Computed values

PBEsol, at the excited state's structure predicts that Gd3NCl6 in P-1, No. 2 has a depth of Ce³⁺'s 5d level below the conduction band of 0.65 eV. r²SCAN+U, at the excited state's structure gives monazite lanthanum(III) phosphate a depth of Ce³⁺'s 5d level below the conduction band of 1.51 eV.